DFT results

HPb2PF10 [P-1], Sb substituting for Pb, 1 in 4 | DD-RSH-CAM (remark: doubtful: differences from other cells or methods may come from unequal k-meshes, smearings or other settings) | largest spin moment on one atom: 0.202 μB
ordered Cs0.4Li0.6At [C2/m], lead at the lithium position (PbLi) (6-fold site), substitution level 1/9 | PBEsol | substitution energy: 2.42 eV
trirutile NiO6Ta2, copper at the nickel position (CuNi), substitution level 1/4 | HSE06 (remark: doubtful: the moment doesn't fit the electron count, so bands are partly filled on this k-mesh) | calculated widest gap near the Fermi level: 2.519 eV | calculated gap between filled and empty levels: 0.000 eV | net spin moment of the cell: 6 μB | largest spin moment on one atom: 1.756 μB
HfNiSi [R-3m] | r2SCAN | volume: 16.2 Å³ per atom
ordered In0.75Ga0.25As0.5Sb0.5 [C2/m] | PET-MAD-S 1.6 (machine-learned potential) | bulk modulus: 54 GPa
BiLiSr(1 0 0) [Pnma], slab thickness = 8.1 Å | PBEsol | electron affinity: 3.34 eV
Ag4GeSb3Te8 [R-3m], phosphorus at the tellurium position (PTe) (next to 3 Ag and 3 Sb), substitution level 1/16 | HSE06 | substitution energy: 0.81 eV
Sr2PdCuAs4 [Amm2], (110) surface, 7.9 Å film | HSE06 | calculated band gap: 0.00 eV
RhTi2 [I4/mmm], tungsten at the rhodium position (WRh), substitution level 1/9 | SG4 | density of states within about 0.4 eV of the Fermi level: 0.854 states/eV per atom
ordered Sr0.5Ca0.5ZnSi [P-3m1], neutral zinc antisite on the silicon site (ZnSi), simulation box of 24 atoms | r2SCAN | density of states within about 0.4 eV of the Fermi level: 0.294 states/eV per atom
CLa2NNi4Sb2 [C2/m] | MACE-MPA-0 (machine-learned potential) | shear modulus (Hill average): 39.74 GPa | Young's modulus (Hill average): 104.7 GPa | highest zone-centre vibration of the computed cell: 701.7 cm⁻¹ | energy of mixing from LaNi2SbN and LaNi2SbC in the Cmcm structure: -5.930 meV/atom | Poisson's ratio (Hill average): 0.318 | longitudinal speed of sound in a polycrystal: 4.371 km/s
MgNi2Ta [P4/mmm], zirconium at the tantalum position (ZrTa), substitution level 1/8 | HSE06 | density of states within about 0.4 eV of the Fermi level: 0.371 states/eV per atom
Pb3SeTe2(1 0 0) [Pmmn], slab thickness = 4.5 Å | LDA (remark: doubtful: it includes the strain energy of another functional's geometry) | surface energy: 0.38 J/m²
B6N5P [Pmm2], neutral B vacancy (site 4 of 4), 48-atom cell | r2SCAN | mean outward shift of the defect site's first shell of neighbours: -0.037 Å | largest shift of a host atom: 0.266 Å
Au3Cu [Pmmm] | LDA (remark: doubtful: it includes the strain energy of another functional's geometry) | formation energy: -0.01 eV per atom [experiment: Au3Cu (phase not stated): formation enthalpy -16.1 kJ/mol (298 K)]
AlCuNi(0 0 1) [Cmcm], slab thickness = 9.5 Å | LDA (remark: doubtful: it includes the strain energy of another functional's geometry) | surface energy: 2.20 J/m²